Computed values

[r2SCAN, from the optical spectrum] B2 ZrCo (Pm-3m): intraband plasma energy ħω_p = 5.13 eV
[r2SCAN+rVV10, from the optical spectrum] LiCaNi2P2 (P-3m1): intraband plasma energy ħω_p = 5.25 eV